Simulation summary

## AgAlS2 (R-3m)
DFT-r2SCAN results
computed direct band gap deformation potential ∂E_g,dir/∂ln V: 0.79 eV
K: 72.9 GPa

## Sc4PSe3 (#139)
DFT-r2SCAN results
bulk modulus K: 90 GPa

## Y-In-Sn compound Y2In5Sn (#55)
DFT-r2SCAN results
mean net atomic charge of Y from Bader analysis: 1.48 e
mean net atomic charge of In from Bader analysis: -0.44 e
mean net atomic charge of Sn from Bader analysis: -0.77 e

## La8As4Se3S (#166)
r²SCAN+rVV10 results
real part ε_1 of the complex permittivity for 633 nm light: 5.5
Im(ε) at 633 nm: 1.2

## calcium platinum oxide (Ca3PtO6) (#148)
DFT-r2SCAN results
formation enthalpy: -2.15 eV/atom

## La-Ni-Ga-Sn compound La2Ni3GaSn4 (#115)
DFT-r2SCAN results
Fermi-level DOS projected onto La 5d orbitals (per eV per La atom): 0.54
Fermi-level DOS projected onto La 4f orbitals (per eV per La atom): 0.088
Fermi-level DOS projected onto Ni 3d orbitals (per eV per Ni atom): 0.44
Fermi-level DOS projected onto Ga 4s orbitals (per eV per Ga atom): 0.054
Fermi-level DOS projected onto Ga 4p orbitals (per eV per Ga atom): 0.15
Fermi-level DOS projected onto Sn 5s orbitals (per eV per Sn atom): 0.030

## aluminum chromium tungsten oxide (AlCrW2O8) (#13)
r²SCAN+U results
main component V_zz of the EFG tensor at Al: -0.89 ×10²¹ V/m²
quadrupole asymmetry parameter for aluminum: 0.91
Al quadrupolar coupling constant C_Q (absolute value): 3.17 MHz
highest Al NQR frequency: 0.851 MHz
main component V_zz of the EFG tensor at Cr: 2.49 ×10²¹ V/m²
quadrupole asymmetry parameter for chromium: 0.32

## C16H20F12O4 (#2)
r²SCAN+rVV10 results
energy above the convex hull: 273 meV per atom
crystal binding energy relative to isolated atoms: 4.47 eV/atom
crystallographic density D_x: 1.79 g/cm3

## Th2N2S (#164)
DFT-r2SCAN results
mean net atomic charge of Th from Bader analysis: 2.43 e
mean net atomic charge of N from Bader analysis: -1.75 e
mean net atomic charge of S from Bader analysis: -1.35 e

## Y3AsTe3 (P63/m)
r²SCAN+rVV10 results
m_e* in the ab plane: 6.6 mₑ
electron m* (∥ c): 0.14 mₑ

## CaRh2In5 (Immm)
DFT-r2SCAN results
avg. Bader vol. (Ca): 16.4 Å^3
avg. Bader vol. (Rh): 24.0 Å^3
avg. Bader vol. (In): 23.1 Å^3

## La5ZnGa2 (I4/mcm)
DFT-r2SCAN results
modulus of rigidity: 15.0 GPa
E: 39.8 GPa
Poisson ratio: 0.33
crystallographic density D_x: 6.23 g/cm3
K: 37.6 GPa
universal elastic anisotropy (A_U): 0.91